Computed values

SbTeBr in Pnma, No. 62, (100)-oriented surface by r2SCAN+D4 => surface formation energy 0.19 J/m2
Mo$_6$ZrO$_{20}$ in P-1, No. 2 by r2SCAN => formation enthalpy -2.25 eV atom⁻¹
MgGe in P4/mmm, No. 123 by r2SCAN => shear modulus μ 15 GPa, elastic modulus (E) 43 GPa
MgNi4O8 in R-3m by Boltzmann equation in r2SCAN+U => wave-like tunneling fraction of the lattice thermal conductivity at room temperature from the Boltzmann transport equation with r2SCAN+U 1.08 %, r2SCAN+U BTE mode-averaged phonon linewidth normalized by frequency at room temperature 0.64 %
Ta$_2$Al$_2$BeO$_9$ in R-3c, No. 167 by r2SCAN => bulk modulus 256 GPa
HfOSe in P213 by r2SCAN => calculated energy band gap 2.80 eV
K2SnSi3O9·H2O in P21/c by r2SCAN => volume 13.1 Å3/atom
Cu$_2$Se in P4$_3$2$_1$2, No. 96, (100)-oriented surface by r2SCAN+rVV10 (remark: perhaps lowered by a distortion) => surface formation energy 0.42 J/m2